Computed values

HSE03 run on ordered Cd₀.₅Hg₀.₅S₀.₅Se₀.₅ (11-20) (R3m, No. 160), 8.5-Å-thick slab finished: electron affinity = 4.36 eV
r2SCAN run on CdCl₂, Sb(Cd) in a sheet, with 14.3% antimony finished: electron affinity = 3.84 eV
PBE run on wurtzite ZnSe (P63mc), (10-10) surface, 14.0 Å film finished: electron affinity = 4.14 eV [expt.: ZnSe (cubic, F-43m): electron affinity 4.09 eV]
PBE0@PBE run on Na2Bi2S3Te (Cm), (010) surface, 6.3 Å film finished: electron affinity = 3.64 eV
PBEsol+D3(BJ) run on AgAlTe2 (I-42d), (110) surface, 11.0 Å film finished: electron affinity = 3.87 eV
PBEsol run on Pb₃SnS₂Se₂, freestanding sheet (remark: doubtful) finished: electron affinity = 3.01 eV
PBEsol run on alpha-quartz GeO₂ (0001), 9.5-Å-thick slab finished: electron affinity = 5.40 eV
r2SCAN run on ordered In₀.₅Al₀.₅P (11-20) (P3m1, No. 156), 10.0-Å-thick slab finished: electron affinity = 3.86 eV
r²SCAN+D3(BJ) run on zinc-blende CuCl (F-43m), (110) surface, 3.8 Å film finished: electron affinity = 3.02 eV
PBE+D3(BJ) run on ScBiSe₂Te (R3m, No. 160), freestanding sheet, 2-layer slab (remark: doubtful) finished: electron affinity = 5.63 eV
PBEsol run on ordered InP₀.₈Sb₀.₂ (100) (I-4m2, No. 119), 8.5-Å-thick slab finished: electron affinity = 4.00 eV
LDA+U run on ordered Zr₀.₅Ti₀.₅O₂ (100) (Pmma, No. 51), 7.8-Å-thick slab finished: electron affinity = 4.06 eV
HSE06@PBE run on AlIn₂P₃ (11-20) (P3m1, No. 156), 6.1-Å-thick slab finished: electron affinity = 4.56 eV
PBE run on Al3BAs4 (R3m), (11-20) surface, 3.8 Å film finished: electron affinity = 3.66 eV
HSE06@PBE run on scheelite WSrO₄ (001), 5.9-Å-thick slab finished: electron affinity = 1.82 eV
LDA run on 3R-MoS2 (R3m), sheet, 2 layers (remark: doubtful) finished: electron affinity = 4.40 eV [expt.: MoS2 (P63/mmc): electron affinity 4 eV]
HSE06@PBE run on ordered Ge₀.₂₅Si₀.₇₅ (010) (Imm2, No. 44), hydrogen-terminated film, 6.4 Å thick finished: electron affinity = 3.26 eV
LDA run on ZnGaInO₄ (11-20) (R3m, No. 160), 8.2-Å-thick slab finished: electron affinity = 4.87 eV
LDA run on AgP₂BiSe₆ (R-3, No. 148), freestanding sheet, 4-layer slab finished: electron affinity = 4.49 eV
PBEsol+D3 run on InGaSe2 (P3m1), sheet, 2 layers finished: electron affinity = 4.72 eV
rev-vdW-DF2 run on ordered GeSe₀.₅Te₀.₅ (P2₁/m, No. 11), freestanding sheet, number of layers: 1 finished: electron affinity = 3.55 eV
PBE+D3(BJ) run on InTe (P-6m2, No. 187), freestanding sheet, 3-layer slab finished: electron affinity = 4.07 eV
PBEsol run on InBi₂SbTe₆, freestanding sheet (remark: doubtful) finished: electron affinity = 4.95 eV
HSE06@PBE run on CdI2-type MgBr2 (P-3m1), sheet, 2 layers finished: electron affinity = 2.25 eV
HSE06@PBE run on SnGe2C3 (Imm2), (010) surface, 15.0 Å film, hydrogen-capped finished: electron affinity = 2.31 eV
PBE run on matlockite-type BaFI (100), 6.9-Å-thick slab finished: electron affinity = 0.94 eV
PBE run on Y2O3 (R-3c), (0001) surface, 10.1 Å film finished: electron affinity = 1.23 eV [expt.: Y2O3 (Ia-3): electron affinity 1.84 eV]
r2SCAN run on ordered In₀.₄Ga₀.₄Al₀.₂P (11-20) (R3m, No. 160), 4.0-Å-thick slab finished: electron affinity = 3.62 eV
PBE run on ordered Cs₀.₅Rb₀.₅AuSe (010) (Amm2, No. 38), 14.3-Å-thick slab finished: electron affinity = 2.49 eV
PW91 run on BaNaP (10-10) (P-62m, No. 189), 6.8-Å-thick slab finished: electron affinity = 1.25 eV
PBE+D3(BJ) run on MoSeTe (P-3m1), sheet, 1 layer (remark: doubtful) finished: electron affinity = 4.10 eV
r2SCAN run on scheelite-type VYO₄ (001) (I4₁/a, No. 88), 5.6-Å-thick slab finished: electron affinity = 4.13 eV